Calculated properties

Q: What does DFT (r2SCAN) give for a Zn atom (bonded to 4 O; 3.87 Å from the defect) at an O vacancy holding one H (charge -1; as H on metal; the missing O was bonded to 1 In and 2 Ga; nearest metals Ga at 1.5 Å, Zn at 1.6 Å, Zn at 2.3 Å, Ga at 2.5 Å and Ga at 3.0 Å) in InGaZnO₄ in the amorphous phase (remark: not checked against measurements; a learned potential made the glass; metals trap two of the electrons, and in HSE06 such forms are almost never as stable as charge +1; without the cell's charged background, about 0.2 eV higher per unit of positive charge; with the core hole its sign may differ)?
A: The initial-state zinc 1s core-electron binding energy minus its mean value in the film without defects is 0.14 eV and the initial-state chemical shift of the Zn 1s XPS binding energy from the same atom's defect-free value is 0.05 eV.